Calculated properties

r2SCAN on r2SCAN+rVV10 geometries run on non-crystalline SiO2 carrying 4.1 OH per nm² of surface, C atom (in a molecule with no bond to the surface; bonded to 2 H, C and Ru; one of 2 alike) of intact adsorbed (2,4-dimethylpentadienyl)(ethylcyclopentadienyl)ruthenium, coverage 0.69 per nm² (remark: one small patch, and a learned potential made the glass; the surface is metastable, as it has a lower form) finished: Bader charge of C (ground state) = -0.09 e, Bader charge of C (with the core hole, counting its charge) = -1.19 e, adsorbate's gain of Bader electrons with the core hole (which overstates the charge transfer) = 0.06, range of the initial-state C 1s shifts over the like atoms (highest less lowest) = 0.10 eV
r2SCAN on r2SCAN+rVV10 geometries run on Ru(0001)-(2×2) with 0.25 ML of O in hcp sites, C atom (bonded to 2 H, and to 3 Ru of the surface) of intact adsorbed CH2, coverage 0.99 per nm² finished: Bader charge of C (ground state) = -0.44 e, Bader charge of C (with the core hole, counting its charge) = -1.04 e, adsorbate's gain of Bader electrons with the core hole (which overstates the charge transfer) = 1.02
r2SCAN on r2SCAN+rVV10 geometries run on hydroxylated monoclinic HfO2(001), with 7.6 bridging OH per nm², C atom (in C5H7O2; bonded to 3 H and C; one of 2 alike) of reacted acetylacetone (enol) (split into C5H7O2 (on Hf) and H (on O)), coverage 0.95 per nm² (remark: other products may be lower) finished: Bader charge of C (ground state) = -0.03 e, Bader charge of C (with the core hole, counting its charge) = -1.15 e, adsorbate's gain of Bader electrons with the core hole (which overstates the charge transfer) = 0.10, range of the initial-state C 1s shifts over the like atoms (highest less lowest) = 0.13 eV
r2SCAN on r2SCAN+rVV10 geometries run on non-crystalline InGaZnO4 carrying 6.9 OH per nm² of surface, C atom (bonded to 3 F and C; one of 2 alike) of intact adsorbed hexafluoroacetylacetone (enol), coverage 0.86 per nm² (remark: one small patch, and a learned potential made the glass; the surface is metastable, as it has a lower form; at best metastable, as a reacted form is lower; a bond of the surface opens) finished: Bader charge of C (ground state) = 1.84 e, Bader charge of C (with the core hole, counting its charge) = 0.91 e, adsorbate's gain of Bader electrons with the core hole (which overstates the charge transfer) = 0.18